First-principles data

formula, symmetry, case, theory, remark, result
ordered Pb2SnSe0.5Te2.5, P3m1, -, mBEEF, -, ΔHf -0.37 eV atom⁻¹
NiPtSn2, P-3m1, in the unit cell of NiPtBi2, DFT-r2SCAN, -, calculated energy band gap 0.00 eV
ScCo3Al2, P4/mmm, -, DFT-PBEsol, without LO-TO splitting, maximum zone-center phonon frequency (no LO-TO splitting) 392 cm-1
ordered Sc0.5In0.5N, I4_1/amd, -, BLYP, -, directionally averaged hole effective mass (harmonic mean) 0.568 m0
Rh3ZnGa2, P4/mmm, -, DFT-r2SCAN, -, minimum optical phonon frequency ω_min at the Γ point (imaginary modes negative) 92.59 cm-1
Rh5Sn, R32, -, MACE-MPA-0 (machine-learned potential), -, bulk modulus K 228 GPa
MgTa2O6, C2/m, -, DFT-r2SCAN, doubtful, effective mass of electrons 1.64 m0
ordered Cs0.25Rb0.75CaAs0.5Sb0.5, I4mm, -, DFT (LDA), doubtful, directionally averaged hole effective mass (harmonic mean) 0.876 m0
NbMo4, P-1, -, r2SCAN+SOC, -, atomic volume 16.1 A^3/atom
InGaPBi, P2221, -, DFT-r2SCAN, -, ΔHf -0.13 eV atom⁻¹
PbCd4Se5, Imm2, applied [100]–[010] shear of +3.6%, PET-MAD-S 1.6 (machine-learned potential), -, strain energy 0.710 meV atom⁻¹; shear stress 0.206 GPa
CaPt3B, P4mm, -, DFT-PBEsol, -, density of states within about 0.2 eV of the Fermi energy 0.330 states/eV per atom; G_VRH 36.56 GPa; Young's modulus (Voigt–Reuss–Hill average) 102.7 GPa; stiffness matrix element C11 249.9 GPa; stiffness matrix element C12 143.7 GPa; stiffness matrix element C13 144.3 GPa
ZrPtGe, P63mc, -, DFT-PBEsol, -, longitudinal wave velocity of the polycrystalline aggregate 4.676 km s⁻¹; transverse acoustic velocity vT in polycrystalline form 2.449 km s⁻¹; Debye temperature from elastic constants 314.0 K
PdAuAgIn, I-4m2, -, DFT-PBEsol, -, stiffness matrix element C13 135.0 GPa; stiffness matrix element C33 164.7 GPa; stiffness matrix element C44 52.46 GPa; polycrystalline Poisson's ratio ν (Hill average) 0.398; longitudinal wave velocity of the polycrystalline aggregate 3.776 km s⁻¹; transverse acoustic velocity vT in polycrystalline form 1.553 km s⁻¹
CdTiSeO6, P312, -, B3LYP, -, calculated energy band gap 3.31 eV
TiAu2, I4/mmm, +2.4% axial strain in the [100] direction, DFT-r2SCAN, -, minimum optical phonon frequency ω_min at the Γ point (imaginary modes negative) 112.7 cm-1
magnesium gallium selenide (MgGa2Se4), I-4, -, rev-vdW-DF2, -, effective mass of electrons 0.17 m0
ordered Mg0.2Zn0.8O, I4/mmm, under biaxial strain of +1.5% in the (100) plane, DFT-PBEsol, without LO-TO splitting, maximum zone-center phonon frequency (no LO-TO splitting) 530 cm-1
ZrSi3CGe3, Pmm2, -, DFT (LDA), -, calculated energy band gap 0.00 eV
yttrium pentaphosphide (YP5), P2_1/m, -1.6% axial strain in the [010] direction, MACE-MPA-0 (machine-learned potential), -, minimum optical phonon frequency ω_min at the Γ point (imaginary modes negative) 88.67 cm-1
Sr2NiCuAs2, P-6m2, -, DFT-PBEsol, doubtful: two programs disagree under PBEsol, out-of-plane (c-axis) ρλ product 192.0 10⁻¹⁶ Ω m²
molybdenum monocarbide (MoC), Cmcm, at 8 gigapascals, HSE12, without LO-TO splitting, maximum zone-center phonon frequency (no LO-TO splitting) 586 cm-1
Nb2W2CN, I-4m2, -, DFT-r2SCAN, -, density of states within about 0.2 eV of the Fermi energy 0.371 states/eV per atom; orientationally averaged unscreened plasma frequency 4.637 eV; basal-plane Drude plasma energy ħω_p 4.877 eV; Drude plasma energy ħω_p along the c axis 4.116 eV; ρ × λ (directional average) 12.44 10⁻¹⁶ Ω m²; (ρλ)_ab 11.41 10⁻¹⁶ Ω m²
A15 Nb3Au, -, -, DFT-PBEsol, -, density of states within about 0.2 eV of the Fermi energy 1.432 states/eV per atom; G_VRH 69.50 GPa; Young's modulus (Voigt–Reuss–Hill average) 187.0 GPa; stiffness matrix element C11 371.5 GPa; stiffness matrix element C12 117.1 GPa; stiffness matrix element C44 45.25 GPa
ordered In0.75Ga0.25Se, R3m, +1.6% axial strain in the [11-20] direction, rVV10, without LO-TO splitting, maximum zone-center phonon frequency (no LO-TO splitting) 239 cm-1
ordered GaSe0.75S0.25, P6_3mc, under biaxial strain of -1.2% in the (0001) plane, DD-r2SCANH, -, calculated lowest direct band-gap energy E_dir 2.668 eV
polar orthorhombic hafnium oxide, Pca2_1, +1% axial strain in the [100] direction, DFT-r2SCAN, -, longest O bond length in the first coordination shell 2.269 angstrom; average strain perpendicular to the loading direction -0.226 %
MgCd2S2Te, P3m1, at 3 gigapascals, GW (G0W0 from PBE), -, calculated lowest direct band-gap energy E_dir 0.803 eV
Rb2PdS2, Immm, -, DFT-r2SCAN, -, calculated energy band gap 1.32 eV
IrPdCuAl, F-43m, -, DFT-HSE06, without LO-TO splitting, maximum zone-center phonon frequency (no LO-TO splitting) 292 cm-1
Ga2NP, P3m1, -, rSCAN, doubtful: the cell isn't fully relaxed, calculated energy band gap 0.00 eV
MgYPt2, P4/mmm, -, DFT-r2SCAN, -, out-of-plane (c-axis) ρλ product 28.34 10⁻¹⁶ Ω m²